Calculated properties

| crystal | symmetry | case | functional | remark | common logarithm of the vacancy content per matrix atom that puts half of the Br in Br–vacancy complexes at 100 °C | common logarithm of the vacancy content per matrix atom that puts half of the Br in Br–vacancy complexes at 400 °C | common logarithm of the vacancy content per matrix atom that puts half of the Br in Br–vacancy complexes at 800 °C |
|---|---|---|---|---|---|---|---|
| nickel monoaluminide | Pm-3m | V_Ni–Br complex | r²SCAN+rVV10 on rescaled r²SCAN geometries | not checked against measurements; the small cell strains the interstitial, raising its energy | -54.2 | -30.1 | -18.9 |
| CuAl2 | I4/mcm | Br trapped at a vacancy of Al | RPBE on rescaled r²SCAN geometries | not checked against measurements; the small cell strains the interstitial, raising its energy | -26.2 | -15.0 | -9.9 |
| iridium | Fm-3m | bound vacancy–bromine pair | RPBE on rescaled r²SCAN geometries | not checked against measurements; the small cell strains the interstitial, raising its energy | -102.5 | -57.7 | -37.0 |